Calculated properties

Formula  Space group  System  Functional  Result
Sc3AgIn2  P4/mmm  -  HSE06  electronic DOS in a window of about ±0.2 eV centered on the Fermi energy 0.420 states/eV per atom
WAs2  C2/m  under biaxial strain of +2.4% in the (010) plane, other dimensions fixed  r2SCAN  electronic DOS in a window of about ±0.2 eV centered on the Fermi energy 0.395 states/eV per atom; strain energy 23.54 meV atom⁻¹; mean biaxial stress (tension positive) 8.513 GPa